Simulation summary

1. Mg₄In₃(0001) (P6₃/m), 10.6 Å film: LDA (remark: doubtful) density of states within about 0.2 eV of the Fermi level 0.307 states/eV per atom
2. ZnRe₂O₈ (P3̄m1), 2D sheet, 1 layer: TASK ionization energy 9.33 eV
3. Ta₇NbN₄ (P3m1), point defect V_Nb⁰, 48-atom cell, from the pure elements: r2SCAN+SOC (remark: doubtful: it includes the strain energy of another functional's geometry) defect formation energy 2.60 eV
4. RbGeVCl₆(112̄0) (P312), 9.8 Å film: HLE16 largest spin moment on one atom 2.493 μB
5. Pd₂Au₄In₃(001) (C2/c), 10.2 Å film: MS-B86bl (remark: doubtful: it includes the strain energy of another functional's geometry) surface energy 0.73 J/m2
6. Fe3O4 (Amm2), Cu substituting for Fe (site 1 of 2), 1 in 18: r²SCAN (remark: doubtful: the cells may differ in a second way, such as a distortion that only some of them made, so their differences needn't come from the stated change) substitution energy 1.47 eV
7. PdF3 (R-3c), neutral Pd vacancy, 32-atom cell: GGA-PBEsol density of states within about 0.4 eV of the Fermi level 0.822 states/eV per atom
8. ZnCr₂Te₄ (Fd3̄m), point defect V_Te⁰, 28-atom cell, from the pure elements: GGA-PBEsol defect formation energy 2.60 eV